formula & case & method & remark & result \\
\hline
amorphous SiO₂ surface with OH at an areal density of 4.1 nm⁻² & C atom (in C3H9OSi; bonded to 3 H and Si; one of 2 alike) of the adsorbed product of the step O-H* + SiMe3(OMe) → O-SiMe2(OMe)* + CH4, coverage 0.69 per nm² & HSE06 ΔSCF on r²SCAN+rVV10 geometries & its lab check passed, but had no case like this; one small patch, and a learned potential made the glass; the surface is metastable, as it has a lower form; the product may have lower forms & C 1s binding energy (referenced to the vacuum level of the adsorbate-free surface, calibrated to one measured line) 289.93 eV \\
Mo(110), with half a layer of O in threefold hollows (2×1) & C atom (in C2H6Ga; bonded to 3 H and Ga; one of 2 alike) of reacted GaMe3 (split into C2H6Ga (on O) and CH3 (on Mo)), coverage 0.89 per nm² & RPBE ΔSCF on r²SCAN+rVV10 geometries & its lab check passed, but had no case like this; other products may be lower & C 1s core-electron binding energy (CEBE) from E_F on a scale anchored to one measured line 283.98 eV \\
gaseous tris(acetylacetonato)gallium (Ga(acac)3) & C atom (bonded to O and 2 C; one of 6 alike), isolated molecule & PBEsol ΔSCF on r²SCAN+rVV10 geometries & its lab check passed, but lacked some of these elements & C 1s BE (vs. E_vac, one-point calibration to experiment) 292.10 eV; C 1s XPS peak shift in binding energy, referenced to C with 4 bonded H neighbours in CH₄ vapour 1.26 eV \\
amorphous HfO₂ surface with OH at an areal density of 6.7 nm⁻² & C atom (bonded to H, N and C; one of 2 alike) of intact adsorbed pyridine, coverage 0.84 per nm² & r²SCAN ΔSCF on r²SCAN+rVV10 geometries & its lab check passed, but had no case like this; one small patch, and a learned potential made the glass & C 1s binding energy (referenced to the vacuum level of the adsorbate-free surface, calibrated to one measured line) 290.50 eV \\
H/Si₀.₅Ge₀.₅(100)-(2×1) with two H per dimer, one on each atom & C atom (in C5H13AlO; bonded to 3 H and Al; one of 2 alike) of reacted AlMe2(OiPr) (inserted into a surface Ge-Si bond), coverage 0.82 per nm² & HSE06 ΔSCF on r²SCAN+rVV10 geometries & its lab check passed, but had no case like this; one random arrangement of the alloy; other products may be lower & C 1s binding energy (referenced to the vacuum level of the adsorbate-free surface, calibrated to one measured line) 287.96 eV \\
clean W(110) & C atom (in C10H9ClHf; bonded to 2 C and Hf, and to 2 W of the surface) of reacted HfCp2Cl2 (split into C10H9ClHf (on W), H (on W) and Cl (on W)), coverage 0.88 per nm² & PBEsol ΔSCF on r²SCAN+rVV10 geometries & its lab check passed, but had no case like this; other products may be lower & C 1s core-electron binding energy (CEBE) from E_F on a scale anchored to one measured line 284.44 eV \\
amorphous Si₃N₄ surface with 4.3 NH₂ and 4.3 NH groups per nm² & C atom (bonded to H, 2 C and Mg; one of 6 alike) of intact adsorbed MgCp2, coverage 0.86 per nm² & PBEsol ΔSCF on r²SCAN+rVV10 geometries & its lab check passed, but had no case like this; one small patch, and a learned potential made the glass; the surface is metastable, as it has a lower form; partly dissociated, with a bond stretched by over 18% & C 1s binding energy (referenced to the vacuum level of the adsorbate-free surface, calibrated to one measured line) 287.71 eV \\
Ir(111), with a quarter layer of O in fcc hollows (2×2) & C atom (bonded to 3 H and In; one of 3 alike) of intact adsorbed InMe3, coverage 0.98 per nm² & RPBE ΔSCF on r²SCAN+rVV10 geometries & its lab check passed, but had no case like this; at best metastable, as a reacted form is lower & C 1s core-electron binding energy (CEBE) from E_F on a scale anchored to one measured line 282.03 eV \\